First-principles data

β-Si3N4(0001) with 6.0 OH and 6.0 NH per nm², carrying the product of O-H* + MoO2(acac)2 → O-MoO2(acac)* + Hacac, reaction MoO2(acac)* + H2 → MoHO2* + Hacac, cell footprint 1.50 nm², gas pressure set to 10 Pa by transition-state theory on rev-vdW-DF2//r2SCAN+rVV10 (remark: not checked against measurements; the slab has a lower form) -> Arrhenius activation energy of the reaction from the adsorbed state at 250 °C 1.22 eV, common logarithm of the forward reaction rate coefficient (per second, from the adsorbed state) at 250 °C -2.1, decadic logarithm of the reverse reaction rate constant, k in s⁻¹, at 250 °C 10.9, E_A (Arrhenius) for volatile product desorption at 250 °C 0.68 eV, log10 of the rate coefficient for desorption of the gaseous product in s⁻¹ at 250 °C 11.6, decadic logarithm of the reaction probability per incident molecule at 250 °C -14.8
SiOCH, modeled as methylated amorphous SiO2 with 2.8 Si-CH3 and 1.4 OH per nm², reaction O-[C3H9Si]* + TaCl5 → O-TaCl4* + [C3H9Si]Cl at a full inhibitor layer of (dimethylamino)trimethylsilane (bound by SiMe3(NMe2) + H* → SiC3H9* + C2H7N; 0.7 per nm²), cell footprint 1.45 nm², gas pressure set to 10 Pa by transition-state theory on ωB97M-V//r2SCAN+rVV10 (remark: not checked against measurements; one patch of a glass that a learned potential made; the slab may have a lower form; with estimated vibrations) -> Arrhenius activation energy of the reaction from the adsorbed state at 400 °C 1.50 eV, common logarithm of the forward reaction rate coefficient (per second, from the adsorbed state) at 400 °C 0.9, decadic logarithm of the reverse reaction rate constant, k in s⁻¹, at 400 °C -1.1, decadic logarithm of the reaction probability per incident molecule at 400 °C -12.4